Calculated properties

SnTeS4 [C2/m] by rVV10 (remark: doubtful) => electron effective mass 0.47 m₀
(11-20)-oriented SrVZnF6 surface [P312], 10.8 Å film by vdW-DF-cx => E_vac − E_CBM 2.5 eV
ZrGeSSe3 [Cmc21], sheet, 2 layers by HSE06+D3 => mean nearest-neighbour distance 2.396 Å, geometric thickness (center to center of the outermost atoms) 14.71 Å, mean interlayer distance 7.700 Å
(100)-oriented Ba2IrO4 surface [I4/mmm], 8.0 Å film by DFT-LDA => density of states within about 0.2 eV of the Fermi energy 0.850 states/eV per atom
Mg2Ti4CN [P-3m1], (11-20) surface, 7.6 Å film by HSE06 hybrid DFT => WF 3.4 eV
PtNi6AgAl8 [Cmmm], neutral Ni vacancy (site 1 of 3), 32-atom cell, from the pure elements by HSE06 hybrid DFT (remark: doubtful: it includes the strain energy of another functional's geometry) => formation energy E_f 1.2 eV
Ga8As7Sb [Pm], point defect Fe(Ga) (site 3 of 8), 1 in 16 by DFT (PBEsol) (remark: doubtful: the moment doesn't fit the electron count, so bands are partly filled on this k-mesh) => total spin magnetic moment of the cell 3.887 μ_B, maximum site-projected spin moment 2.967 μ_B
Y4NiPd2PtAs4 [Pm] by r²SCAN-L => density of states within about 0.4 eV of the Fermi energy 0.356 states/eV per atom
(110)-oriented SrMgLaIn surface [F-43m], 11.2 Å film by r²SCAN+rVV10 => surface energy per unit area 0.8 J m⁻²
Ba2Ir2SO3 [Pm] by LAK => density of states within about 0.4 eV of the Fermi energy 0.342 states/eV per atom
Sc6CuAuAl4 [I4/mmm] by r²SCAN-L => volume 19 Å^3/atom
KTaO3 [C2/m], point defect Hf(Ta), 1 in 6 by optB88-vdW (remark: doubtful: it includes the strain energy of another functional's geometry) => substitutional energy 0.9 eV
(010)-oriented MgLa2ZrO6 surface [P21/c], 5.8 Å film by r2SCAN meta-GGA => calculated electronic band gap 3.7 eV
Ta2Mo3 [R-3m] by AM05 (remark: doubtful: it includes the strain energy of another functional's geometry) => ΔH_f -0.2 eV per atom
CoNi3Al4 [P4/mmm], point defect Au(Co), 1 in 8 by r²SCAN+rVV10 => density of states within about 0.4 eV of the Fermi energy 0.380 states/eV per atom, spin polarization near the Fermi level -3.53 %, total spin magnetic moment of the cell 8.942 μ_B, maximum site-projected spin moment 1.235 μ_B
Y2Ni4ZnAs3 [P-4m2], point defect Vac(Ni)⁰ (site 1 of 3), 30-atom cell by r2SCAN meta-GGA => density of states within about 0.4 eV of the Fermi energy 0.507 states/eV per atom